Computed values

Q: What does r2SCANh give for GeSn$_{2}$N$_{4}$ in P2$_{1}$/m?
A: The calculated band gap is 1.7 eV.